First-principles data

| Formula | Symmetry | Case | Functional | Remark | Result |
|---|---|---|---|---|---|
| tetragonal perovskite TiBaO3 | - | interstitial Ru (Ru_i) | r2SCAN with HSE06 band edges | the perfect host is probably unstable at 0 K; a lower state may be missing; less sure for a partly filled d or f shell; the host's gap is unsure | transition level above valence band (+4/+3) 1.01 eV; transition level below conduction band (+4/+3) 2.30 eV; transition level above valence band (+1/0) 2.86 eV; transition level below conduction band (+1/0) 0.45 eV |
| Al atom dissolved interstitially in amorphous HfSiO4 | - | average of the lowest-energy sites of the cells | DD-PBE0 on r2SCAN geometries | not checked against measurements; a learned potential made the glass; a charge between them is left out, as it didn't stay on the guest | transition level above valence band (+3/+1) 5.11 eV |
| one excess La atom in hydrogenated a-SiN at 20 at.% H | - | average of the lowest-energy sites of the cells | r2SCAN+rVV10 on r2SCAN geometries | not checked against measurements; the glass is a bond-switching model; charge or spin leaves the guest in some cells; the guest binds to a flaw of the glass in some cells | transition level above valence band (+1/0) 3.07 eV |
| monoclinic HfO2 | - | H-N pair (H_i–N_i), total magnetization (μB): 1 for q = +3, 0 for q = +2, metastable minimum for q = +2 | r2SCAN | the pair isn't bound at some charges; this method missed its lab check | transition level above valence band (+3/+2) 1.01 eV; transition level below conduction band (+3/+2) 3.57 eV |
| isolated carbon adatom on an unsupported 2H-WS2 monolayer | - | - | r2SCAN+rVV10 | the same atoms are lower as another defect; such values missed their lab check | transition level above valence band (0/-1) 2.17 eV; transition level below conduction band (0/-1) -0.20 eV; transition level relative to the vacuum level (0/-1) -3.78 eV |
| wurtzite CdSe | P63mc | Cl on Se's site | HSE06 + a hydrogenic model with r2SCAN's band mass | spin-orbit coupling matters here, and is left out; this method missed its lab check | transition level above valence band (+1/0) 1.57 eV; transition level below conduction band (+1/0) 0.02 eV |
| one excess Ca atom in hydrogenated a-SiN at 20 at.% H | - | average of the lowest-energy sites of the cells | DD-PBE0 on r2SCAN geometries | not checked against measurements; the glass is a bond-switching model; the guest binds to a flaw of the glass in some cells; a charge between them is left out, as it didn't stay on the guest | transition level above valence band (+2/0) 2.95 eV |
| 4H-SiC | - | O-vacancy pair (O_C–V_Si), most favourable atomic arrangement for each defect charge | DD-r2SCAN | not checked against measurements | transition level above valence band (0/-1) 2.16 eV; pressure coefficient of the transition level's height above the valence band (0/-1) 5 meV/GPa; pressure coefficient of the transition level's depth below the conduction band (0/-1) -2 meV/GPa |